First-principles data

At the transition-state theory with Eckart tunneling on ωB97M-V//ωB97X-D3(BJ) level, the gas-phase reaction Al(CH3CH(CH3)O)(CH3)2 + Si(NH2)4 → Al(CH3)2(NH2) + Si(NH2)3(OCH(CH3)2) (second reactant: a molecular model of an amino group; surface modeled: silicon nitride) (remark: not checked against measurements; the pair has a much lower bound form, so the molecule may stay on the site instead; overstated, as the saddle lies below the reactants) shows a high-pressure-limit log₁₀(reaction efficiency per collision) at 100 °C of -0.4, a high-pressure-limit log₁₀(reaction efficiency per collision) at 200 °C of -1.8, a high-pressure-limit log₁₀(reaction efficiency per collision) at 300 °C of -2.8 and a high-pressure-limit log₁₀(reaction efficiency per collision) at 400 °C of -3.5.

According to transition-state theory with Eckart tunneling on ωB97M-V//ωB97X-D3(BJ), the gas-phase reaction HfCpCl3 + Si(OSiH3)3 → HfCpCl2 + SiCl(OSiH3)3 (second reactant: a molecular model of an E′ centre, which is a threefold Si with an unpaired electron; surface modeled: silica) (remark: not checked against measurements; overstated, as the saddle lies below the reactants; strong spin-orbit coupling is left out) has a high-pressure-limit log₁₀(reaction efficiency per collision) at 100 °C of -8.5, a high-pressure-limit log₁₀(reaction efficiency per collision) at 200 °C of -8.4, a high-pressure-limit log₁₀(reaction efficiency per collision) at 300 °C of -8.3 and a high-pressure-limit log₁₀(reaction efficiency per collision) at 400 °C of -8.2.

According to transition-state theory with Eckart tunneling on ωB97M-V//ωB97X-D3(BJ), the gas-phase reaction Si(CH3)2(N(CH3)2)2 + cyclo[NHSiH2NHSiH2] → Si(CH3)2(N(CH3)2)(cyclo[NSiH2NHSiH2]) + HN(CH3)2 (second reactant: a molecular model of a silazane ring of two Si; surface modeled: silicon nitride) (remark: not checked against measurements; a structure keeps a stray imaginary mode) has a high-pressure-limit log₁₀(reaction efficiency per collision) at 100 °C of -22.7, a high-pressure-limit log₁₀(reaction efficiency per collision) at 200 °C of -19.3, a high-pressure-limit log₁₀(reaction efficiency per collision) at 300 °C of -17.1 and a high-pressure-limit log₁₀(reaction efficiency per collision) at 400 °C of -15.6.

According to transition-state theory on rev-vdW-DF2//r2SCAN+rVV10, the reaction O-H* + MoO2Cl2 → O-MoO2Cl* + HCl at a full inhibitor layer of trimethoxy(propyl)silane (bound by Si(nPr)(OMe)3 + H* → SiC5H13O2* + CH4O; 1.8 per nm²) on H/O/TiN(111) with a full O layer on the next-layer N sites and an H:O ratio of 1:3, H sitting on O (1.62 nm² surface unit cell, gas-phase pressure of 10 Pa) (remark: not checked against measurements; from a constrained structure, not a true saddle; other bonds change too; the products lie above the transition state; with estimated vibrations) has a decadic logarithm of the reaction probability per incident molecule at 400 °C of -4.6.

At the transition-state theory on optB88-vdW//r2SCAN+rVV10 level, the reaction O-H* + SiMe3(NMe2) → O-SiMe3* + HNMe2 (SiMe3(NMe2) = (dimethylamino)trimethylsilane) on amorphous WO₃, OH coverage 4.1 nm⁻² (native WOx model) (1.46 nm² surface unit cell, gas-phase pressure of 10 Pa) (remark: r2SCAN+rVV10 missed its lab check on sticking probabilities; a higher saddle may lie on the way; a lower path may exist; no saddle was found; one patch of a glass that a learned potential made; with estimated vibrations) shows a decadic logarithm of the reaction probability per incident molecule at 250 °C of 0.0.

At the transition-state theory on optB88-vdW//r2SCAN+rVV10 level, the reaction SiH3(NiPr2) → SiH2(NiPr2)* + H* (SiH3(NiPr2) = (diisopropylamino)silane) on clean (110) surface of tungsten (1.13 nm² surface unit cell, gas-phase pressure of 10 Pa) (remark: r2SCAN+rVV10 missed its lab check on sticking probabilities; an upper limit; no saddle was found) shows a decadic logarithm of the reaction probability per incident molecule at 250 °C of 0.0.

At the transition-state theory with Eckart tunneling on ωB97M-V//ωB97X-D3(BJ) level, the gas-phase reaction Al(CH3CH(CH3)O)(CH3)2 + Si(NH2)4 → Al(NHSi(NH2)3)(CH3)2 + CH3CH(CH3)OH (second reactant: a molecular model of an amino group; surface modeled: silicon nitride) (remark: not checked against measurements; overstated, as the saddle lies below the reactants) shows a high-pressure-limit log₁₀(reaction efficiency per collision) at 100 °C of -3.0, a high-pressure-limit log₁₀(reaction efficiency per collision) at 200 °C of -3.8, a high-pressure-limit log₁₀(reaction efficiency per collision) at 300 °C of -4.3 and a high-pressure-limit log₁₀(reaction efficiency per collision) at 400 °C of -4.7.

According to transition-state theory on optB88-vdW//r2SCAN+rVV10, the reaction O-H* + Hf(OiPr)4 → O-Hf(OiPr)3* + iPrOH (Hf(OiPr)4 = tetraisopropoxohafnium) on a-Al₂O₃ slab with 7.2 surface OH per nm² (2.22 nm² surface unit cell, gas-phase pressure of 10 Pa) (remark: r2SCAN+rVV10 missed its lab check on sticking probabilities; a higher saddle may lie on the way; an upper limit; no saddle was found; one patch of a glass that a learned potential made; the slab has a lower form) has a decadic logarithm of the reaction probability per incident molecule at 250 °C of 0.0.

According to transition-state theory on optB88-vdW//r2SCAN+rVV10, the reaction MoO2Cl2 → MoO2Cl* + Cl* at a full inhibitor layer of (diethylamino)trimethylsilane (bound by SiMe3(NEt2) → C4H10N* + SiC3H9*; 1.3 per nm²), less one molecule per cell, on bare Mo(110) (1.54 nm² cell, gas at 10 Pa) (remark: not checked against measurements; an upper limit; with estimated vibrations) has a decadic logarithm of the reaction probability per incident molecule at 400 °C of 0.0.

At the transition-state theory with Eckart tunneling on ωB97M-V//ωB97X-D3(BJ) level, the gas-phase formation of MoO(SiCl₃)Cl₃ and SiCl₄ from MoOCl₄ and Si₂Cl₆ by silylation (remark: not checked against measurements) shows a high-pressure-limit log₁₀(reaction efficiency per collision) at 100 °C of -32.8, a high-pressure-limit log₁₀(reaction efficiency per collision) at 200 °C of -27.2, a high-pressure-limit log₁₀(reaction efficiency per collision) at 300 °C of -23.5 and a high-pressure-limit log₁₀(reaction efficiency per collision) at 400 °C of -20.9.

At the transition-state theory on r2SCAN+rVV10 level, the reaction O-H* + Zr(NMe2)4 → O-Zr(NMe2)3* + HNMe2 (with further changes of bonds; Zr(NMe2)4 = tetrakis(dimethylamido)zirconium) on amorphous SiO2 with 4.1 OH per nm² (1.45 nm² cell, gas at 10 Pa) (remark: this method missed its lab check on sticking probabilities; an upper limit; no saddle was found; one patch of a glass that a learned potential made; the slab has a lower form) shows a decadic logarithm of the reaction probability per incident molecule at 250 °C of 0.0.

According to transition-state theory with Eckart tunneling on ωB97M-V//ωB97X-D3(BJ), the metathesis reaction WOF₄ + BH₃ → WH(O)F₃ + BH₂F in the gas phase (remark: not checked against measurements; in ωB97M-V at 300 °C it's limited by collisions, so only an upper bound; overstated, as the saddle lies below the reactants; a second search found a slower path, over a saddle) has a high-pressure-limit log₁₀(reaction efficiency per collision) at 100 °C of 0.0, a high-pressure-limit log₁₀(reaction efficiency per collision) at 200 °C of -0.1, a high-pressure-limit log₁₀(reaction efficiency per collision) at 300 °C of -0.2 and a high-pressure-limit log₁₀(reaction efficiency per collision) at 400 °C of -0.5.

According to transition-state theory with Eckart tunneling on ωB97M-V//ωB97X-D3(BJ), the metathesis reaction Al(CH₃)₂Cl + SiH₂Cl₂ → Al(CH₃)Cl₂ + SiH₂ClCH₃ in the gas phase (remark: not checked against measurements) has a high-pressure-limit log₁₀(reaction efficiency per collision) at 100 °C of -16.8, a high-pressure-limit log₁₀(reaction efficiency per collision) at 200 °C of -14.5, a high-pressure-limit log₁₀(reaction efficiency per collision) at 300 °C of -13.0 and a high-pressure-limit log₁₀(reaction efficiency per collision) at 400 °C of -12.0.

According to transition-state theory on r2SCAN+rVV10, the reaction MoO2Cl2 → MoO2Cl* + Cl* at a full inhibitor layer of bis(dimethylamino)dimethylsilane (bound by SiMe2(NMe2)2 → SiC6H17N2* + ½ H2; 1.9 per nm²), less one molecule per cell, on bare Ru(0001) (1.57 nm² cell, gas at 10 Pa) (remark: not checked against measurements; an upper limit; with estimated vibrations) has a decadic logarithm of the reaction probability per incident molecule at 400 °C of 0.0.

According to transition-state theory with Eckart tunneling on ωB97M-V//ωB97X-D3(BJ), the gas-phase abstraction Ni(tmeda)Cl2 + OH → Ni(CH3N(CH3)CH2CHN(CH3)CH3)Cl2 + H2O (tmeda: tetramethylethylenediamine) (remark: not checked against measurements; spin-contaminated) has a high-pressure-limit log₁₀(reaction efficiency per collision) at 100 °C of -10.8, a high-pressure-limit log₁₀(reaction efficiency per collision) at 200 °C of -9.6, a high-pressure-limit log₁₀(reaction efficiency per collision) at 300 °C of -8.7 and a high-pressure-limit log₁₀(reaction efficiency per collision) at 400 °C of -8.1.

At the transition-state theory with Eckart tunneling on ωB97M-V//ωB97X-D3(BJ) level, the gas-phase reaction Ru(tmm)(CO)2 + HOSiH2OSiH2OH → RuH(OSiH2OSiH2OH)(tmm)(CO)2 (second reactant: a molecular model of a pair of neighbouring silanols; surface modeled: silica; tmm: trimethylenemethane) (remark: not checked against measurements; in ωB97M-V at 300 °C it's limited by the product's own Gibbs energy, so only an upper bound; the pair has a much lower bound form, so the molecule may stay on the site instead; the new group bends back onto the metal, which a surface may not allow; a proton relay through the neighboring OH wasn't searched, and can be far lower; a species has a lower, rearranged form; needs a change of spin, so may be far slower; a species is a high-lying triplet, not what would really form) shows a high-pressure-limit log₁₀(reaction efficiency per collision) on the singlet PES at 100 °C of -23.2, a high-pressure-limit log₁₀(reaction efficiency per collision) on the singlet PES at 200 °C of -19.5, a high-pressure-limit log₁₀(reaction efficiency per collision) on the singlet PES at 300 °C of -17.1 and a high-pressure-limit log₁₀(reaction efficiency per collision) on the singlet PES at 400 °C of -15.3.

At the transition-state theory with Eckart tunneling on ωB97M-V//ωB97X-D3(BJ) level, the gas-phase protolysis BBr3 + HI → BBr2I + HBr (remark: this method missed its lab check on rates) shows a high-pressure-limit log₁₀(reaction efficiency per collision) at 100 °C of -17.2, a high-pressure-limit log₁₀(reaction efficiency per collision) at 200 °C of -14.3, a high-pressure-limit log₁₀(reaction efficiency per collision) at 300 °C of -12.4 and a high-pressure-limit log₁₀(reaction efficiency per collision) at 400 °C of -11.0.

According to transition-state theory with Eckart tunneling on ωB97M-V//ωB97X-D3(BJ), the gas-phase abstraction Pt(acac)2 + H → Pt(CH3C(O)CHC(CH2)O)(acac) + H2 (acac: acetylacetonate) (remark: not checked against measurements) has a high-pressure-limit log₁₀(reaction efficiency per collision) at 100 °C of -5.6, a high-pressure-limit log₁₀(reaction efficiency per collision) at 200 °C of -4.8, a high-pressure-limit log₁₀(reaction efficiency per collision) at 300 °C of -4.3 and a high-pressure-limit log₁₀(reaction efficiency per collision) at 400 °C of -3.9.

According to transition-state theory on optB88-vdW//r2SCAN+rVV10, the reaction [C4H9O3P]H* + Hf(OtBu)4 → [C4H9O3P]Hf(OtBu)3* + tBuOH (Hf(OtBu)4 = tetrakis(tert-butoxo)hafnium) at a full inhibitor layer of butylphosphonic acid (bound by BuPO3H2 + OH* → PC4H10O3* + H2O; 3.3 per nm²), less one molecule per cell, on a-HfO₂ slab with 6.7 surface OH per nm² (1.19 nm² surface unit cell, gas-phase pressure of 10 Pa) (remark: not checked against measurements; one patch of a glass that a learned potential made; with estimated vibrations) has a decadic logarithm of the reaction probability per incident molecule at 250 °C of -2.7.

According to transition-state theory with Eckart tunneling on ωB97M-V//ωB97X-D3(BJ), the gas-phase conversion of Ti(CH₃)Cl₃ to TiCl₄ via protonolysis by HCl with release of CH₄ (remark: this method missed its lab check on rates) has a high-pressure-limit log₁₀(reaction efficiency per collision) at 100 °C of -13.2, a high-pressure-limit log₁₀(reaction efficiency per collision) at 200 °C of -11.3, a high-pressure-limit log₁₀(reaction efficiency per collision) at 300 °C of -10.1 and a high-pressure-limit log₁₀(reaction efficiency per collision) at 400 °C of -9.2.

According to transition-state theory on optB88-vdW//r2SCAN+rVV10, the reaction SiH3(nBu) → SiH2(nBu)* + H* (SiH3(nBu) = butylsilane) on clean (111) surface of copper (0.88 nm² surface unit cell, gas-phase pressure of 10 Pa) (remark: r2SCAN+rVV10 missed its lab check on sticking probabilities; no saddle was found) has a decadic logarithm of the reaction probability per incident molecule at 250 °C of 0.0.

According to transition-state theory with Eckart tunneling on ωB97M-V//ωB97X-D3(BJ), the metathesis reaction RhCl(CO)₂ + SiH₂Cl₂ → RhH(CO)₂ + SiHCl₃ in the gas phase (remark: not checked against measurements; overstated, as the saddle lies below the reactants) has a high-pressure-limit log₁₀(reaction efficiency per collision) at 100 °C of 0.0, a high-pressure-limit log₁₀(reaction efficiency per collision) at 200 °C of -0.4, a high-pressure-limit log₁₀(reaction efficiency per collision) at 300 °C of -1.1 and a high-pressure-limit log₁₀(reaction efficiency per collision) at 400 °C of -1.8.

According to transition-state theory with Eckart tunneling on ωB97M-V//ωB97X-D3(BJ), the gas-phase silylation Pt(CH3)3Cp + SiH4 → Pt(SiH3)(CH3)3 + CpH (remark: not checked against measurements) has a high-pressure-limit log₁₀(reaction efficiency per collision) at 100 °C of -25.0, a high-pressure-limit log₁₀(reaction efficiency per collision) at 200 °C of -20.9, a high-pressure-limit log₁₀(reaction efficiency per collision) at 300 °C of -18.1 and a high-pressure-limit log₁₀(reaction efficiency per collision) at 400 °C of -16.1.

At the transition-state theory with Eckart tunneling on ωB97M-V//ωB97X-D3(BJ) level, the gas-phase reaction Si(CH3)2(N(CH3)2)2 + SiCl(OSiH3)3 → SiCl(CH3)2(N(CH3)2) + Si(OSiH3)3(N(CH3)2) (second reactant: a molecular model of a chloride; surface modeled: silica) (remark: not checked against measurements; part of the path wasn't followed, so the barrier may be higher) shows a high-pressure-limit log₁₀(reaction efficiency per collision) at 100 °C of -21.4, a high-pressure-limit log₁₀(reaction efficiency per collision) at 200 °C of -18.8, a high-pressure-limit log₁₀(reaction efficiency per collision) at 300 °C of -17.0 and a high-pressure-limit log₁₀(reaction efficiency per collision) at 400 °C of -15.7.